Simulation summary

| Formula | Symmetry | Case | Theory | Remark | Result |
|---|---|---|---|---|---|
| Au2 La1 Pt1 | C2/c | +2.4% uniaxial deformation along [100] | r²SCAN | - | density of states N(E) averaged over approximately EF ± 0.2 eV 0.364 states/eV per atom; strain energy Es 2.395 meV/atom; stress along the uniaxial loading direction (positive for tension) 1.495 GPa |
| calcium nickel nitride | P4/mmm | +0.8% uniaxial deformation along [001] | GGA-PBEsol | - | density of states N(E) averaged over approximately EF ± 0.2 eV 0.512 states/eV per atom; mean magnitude of the group velocity on the Fermi surface 4.441 10⁵ m/s; strain energy Es 1.467 meV/atom; stress along the uniaxial loading direction (positive for tension) 3.948 GPa |
| Ag1 Ni3 Pt2 | Cm | - | GAM | - | density of states N(E) averaged over approximately EF ± 0.2 eV 1.461 states/eV per atom; electron spin polarization in an energy window around EF -78.33 %; largest local magnetic moment (spin contribution) 0.794 Bohr magnetons |
| Hf2 Ni4 Ru3 | C2/m | - | optPBE-vdW | - | density of states N(E) averaged over approximately EF ± 0.2 eV 0.790 states/eV per atom |
| Co1 Cu1 Ti1 | P4/nmm | - | vdW-DF-cx | - | density of states N(E) averaged over approximately EF ± 0.2 eV 0.817 states/eV per atom; electron spin polarization in an energy window around EF -31.59 %; largest local magnetic moment (spin contribution) 0.491 Bohr magnetons |
| Au2 Sr1 Zn2 | P4/nmm | - | r²SCAN+SOC | doubtful | density of states N(E) averaged over approximately EF ± 0.2 eV 0.439 states/eV per atom |
| ZrRh5 | Cmmm | - | DFT-LDA | - | density of states N(E) averaged over approximately EF ± 0.2 eV 1.172 states/eV per atom |
| Co1 Ge2 Ni3 Si2 | Amm2 | - | rMS-RPBEl | - | density of states N(E) averaged over approximately EF ± 0.2 eV 0.187 states/eV per atom |
| AlB2-type scandium diboride | - | - | DFT-LDA | - | density of states N(E) averaged over approximately EF ± 0.2 eV 0.305 states/eV per atom; mean magnitude of the group velocity on the Fermi surface 6.045 10⁵ m/s |
| Cu2 Ni2 Sn3 | Amm2 | - | DFT-LDA | - | density of states N(E) averaged over approximately EF ± 0.2 eV 0.456 states/eV per atom |
| Hf2 S6 V1 | R3̄ | biaxial ε∥ = +3%, (0001) plane | rev-vdW-DF2 | - | density of states N(E) averaged over approximately EF ± 0.2 eV 0.557 states/eV per atom; electron spin polarization in an energy window around EF 94.40 %; largest local magnetic moment (spin contribution) 1.117 Bohr magnetons; strain energy Es 16.16 meV/atom; average in-plane stress (tensile positive) 4.183 GPa |
| Mo3Co3Pt2 | Pmm2 | - | MN15-L | - | density of states N(E) averaged over approximately EF ± 0.2 eV 0.795 states/eV per atom; electron spin polarization in an energy window around EF -25.48 %; largest local magnetic moment (spin contribution) 2.187 Bohr magnetons |
| L12 VPd₃ | - | +3% uniaxial deformation along [001] | TPSS | - | density of states N(E) averaged over approximately EF ± 0.2 eV 1.049 states/eV per atom; electron spin polarization in an energy window around EF 83.83 %; largest local magnetic moment (spin contribution) 1.374 Bohr magnetons; strain energy Es 5.685 meV/atom; stress along the uniaxial loading direction (positive for tension) 4.368 GPa |
| VNi2Si2 | I4/mmm | - | SCAN | - | density of states N(E) averaged over approximately EF ± 0.2 eV 0.318 states/eV per atom; electron spin polarization in an energy window around EF -54.41 %; largest local magnetic moment (spin contribution) 1.104 Bohr magnetons |
| MoP | I41md | - | SOGGA11 | - | density of states N(E) averaged over approximately EF ± 0.2 eV 0.624 states/eV per atom; mean magnitude of the group velocity on the Fermi surface 3.841 10⁵ m/s |
| Al5 Ni2 Ta1 | I4/mmm | pressure: 6 GPa | SCAN | - | density of states N(E) averaged over approximately EF ± 0.2 eV 0.271 states/eV per atom |
| Al1 Au1 | P2₁/m | +1.5% uniaxial deformation along [001] | rev-vdW-DF2 | - | density of states N(E) averaged over approximately EF ± 0.2 eV 0.242 states/eV per atom |
| Al4 Ni1 Pt2 | C2/m | - | GGA-PBEsol | - | density of states N(E) averaged over approximately EF ± 0.2 eV 0.374 states/eV per atom |
| TaPd2In | P4/mmm | on the lattice of ZrPd2In | v2-sregTM | - | density of states N(E) averaged over approximately EF ± 0.2 eV 0.805 states/eV per atom; mean magnitude of the group velocity on the Fermi surface 2.968 10⁵ m/s |
| Mn1 Nb1 Ni2 | I4/mmm | in the MoMnNi₂ lattice | r²SCAN | - | density of states N(E) averaged over approximately EF ± 0.2 eV 0.592 states/eV per atom; mean magnitude of the group velocity on the Fermi surface 4.194 10⁵ m/s; electron spin polarization in an energy window around EF -49.64 %; GH 90.64 GPa; isotropic Young's modulus in the Voigt–Reuss–Hill (VRH) scheme 238.7 GPa; C11 266.6 GPa |
| Bi2 La1 | Cmcm | - | GGA-PBEsol | - | density of states N(E) averaged over approximately EF ± 0.2 eV 0.530 states/eV per atom |
| B4 N1 P2 Sb1 | Pmm2 | - | v2-sregTM | - | density of states N(E) averaged over approximately EF ± 0.2 eV 0.050 states/eV per atom |
| Ta7Mo | R-3m | - | LAK | - | density of states N(E) averaged over approximately EF ± 0.2 eV 1.073 states/eV per atom |
| Si4 Ti2 V1 Zr1 | Pmmm | - | GGA-PBEsol | - | density of states N(E) averaged over approximately EF ± 0.2 eV 0.549 states/eV per atom |
| Fe5 Ge1 W4 | P4/mmm | - | GGA-PBEsol | - | density of states N(E) averaged over approximately EF ± 0.2 eV 0.865 states/eV per atom; electron spin polarization in an energy window around EF 50.06 %; largest local magnetic moment (spin contribution) 1.727 Bohr magnetons |
| Cu1 Mn2 Ni2 Pd1 | P4/mmm | pressure: 4 GPa | HSE | - | density of states N(E) averaged over approximately EF ± 0.2 eV 0.236 states/eV per atom; electron spin polarization in an energy window around EF -14.76 %; largest local magnetic moment (spin contribution) 4.152 Bohr magnetons |
| In2ZnSiO4 | C2/m | +1.5% biaxial strain in the (001) plane | r²SCAN | - | density of states N(E) averaged over approximately EF ± 0.2 eV 0.021 states/eV per atom; strain energy Es 5.493 meV/atom; average in-plane stress (tensile positive) 5.009 GPa |
| Ca2 Ni3 | P3̄m1 | in the Sr₂Ni₃ lattice | r²SCAN | - | density of states N(E) averaged over approximately EF ± 0.2 eV 0.892 states/eV per atom |
| ordered Mg₀.₆₂₅Cd₀.₃₇₅ | Cmmm | - | DFT-LDA | - | density of states N(E) averaged over approximately EF ± 0.2 eV 0.370 states/eV per atom |
| Br6 Nb1 V1 | Fm3̄m | pressure: 2 GPa | vdW-DF | - | density of states N(E) averaged over approximately EF ± 0.2 eV 0.533 states/eV per atom; electron spin polarization in an energy window around EF -76.70 %; largest local magnetic moment (spin contribution) 2.575 Bohr magnetons |
| TiSnS2Se2 | C2/m | - | DFT-LDA | - | density of states N(E) averaged over approximately EF ± 0.2 eV 0.241 states/eV per atom |
| WMo2Pt2 | I4mm | on the lattice of WMo2Co2 | AM05 | - | density of states N(E) averaged over approximately EF ± 0.2 eV 0.531 states/eV per atom |